{"compound": "Al4Sb3P", "space_group": "P-43m", "system": "+3% uniaxial strain along [111], other dimensions held", "method": "PBEsol", "mean distance to the nearest neighbour [Å]": 2.540, "shortest distance from Al to its first shell of neighbours [Å]": 2.458, "longest distance from Al to its first shell of neighbours [Å]": 2.697}
{"compound": "ThSb2", "space_group": "P4/nmm", "system": "same cell size and shape as ThBi2", "method": "r2SCAN", "mean distance to the nearest neighbour [Å]": 3.281, "mean distance from the Sb site to its first shell of neighbours [Å]": 3.328}
{"compound": "MnFeGe", "space_group": "P6_3/mmc", "system": "+4.5% shear deformation between [1-100] and [0001]", "method": "PBEsol", "mean distance to the nearest neighbour [Å]": 2.388, "shortest distance from Mn to its first shell of neighbours [Å]": 2.485, "longest distance from Mn to its first shell of neighbours [Å]": 2.702}
{"compound": "InSbOF5", "space_group": "C2/m", "system": "+6.75% shear deformation between [001] and [010]", "method": "PBEsol", "mean distance to the nearest neighbour [Å]": 1.981, "shortest distance from F to its first shell of neighbours [Å]": 1.903, "longest distance from F to its first shell of neighbours [Å]": 2.211}
{"compound": "InGaAsBi", "space_group": "Pmm2", "system": "on the lattice of InGaAsSb", "method": "PBEsol", "mean distance to the nearest neighbour [Å]": 2.570, "mean distance from the Bi site to its 4 nearest neighbours [Å]": 2.735}
{"compound": "ordered Al0.25In0.25Ga0.5Sb", "space_group": "P-4m2", "system": "-1.5% equibiaxial strain in (100), other strain components zero", "method": "PBE", "mean distance to the nearest neighbour [Å]": 2.694, "shortest distance from Al to its first shell of neighbours [Å]": 2.680, "longest distance from Al to its first shell of neighbours [Å]": 2.690}
{"compound": "Hf3Se5Te", "system": "2D sheet, uniaxial strain of +1.6% parallel to the shortest primitive vector, no Poisson relaxation", "method": "PBE", "mean distance to the nearest neighbour [Å]": 2.708, "height between the outermost atoms [Å]": 3.385, "shortest distance from Se to its first shell of neighbours [Å]": 2.681, "longest distance from Se to its first shell of neighbours [Å]": 2.700}
{"compound": "Co2NiSi6", "space_group": "P-3m1", "system": "+1.8% shear deformation between [1-100] and [11-20]", "method": "PBE", "mean distance to the nearest neighbour [Å]": 2.302, "shortest distance from Si to its first shell of neighbours [Å]": 2.285, "longest distance from Si to its first shell of neighbours [Å]": 2.701}
{"compound": "NiTaNbMo3", "space_group": "Cmm2", "system": "same cell size and shape as TiTaNbMo3", "method": "LDA", "mean distance to the nearest neighbour [Å]": 2.644, "mean distance from the Ni site to its 14 nearest neighbours [Å]": 2.821}
{"compound": "CuCl2", "system": "2D sheet", "method": "PBE", "mean distance to the nearest neighbour [Å]": 2.282, "height between the outermost atoms [Å]": 2.743, "shortest distance from Cu to its first shell of neighbours [Å]": 2.282, "longest distance from Cu to its first shell of neighbours [Å]": 2.282}
{"compound": "ordered Hf0.5Zr0.5SnTe4", "system": "2D sheet, in-plane strain: +0.75%, biaxial", "method": "r2SCAN", "mean distance to the nearest neighbour [Å]": 2.905, "height between the outermost atoms [Å]": 3.614, "shortest distance from Hf to its first shell of neighbours [Å]": 2.849, "longest distance from Hf to its first shell of neighbours [Å]": 2.964}
{"compound": "MnCoNiAl", "space_group": "P4mm", "system": "+0.75% shear deformation between [110] and [001]", "method": "PBEsol", "mean distance to the nearest neighbour [Å]": 2.453, "shortest distance from Mn to its first shell of neighbours [Å]": 2.439, "longest distance from Mn to its first shell of neighbours [Å]": 2.887}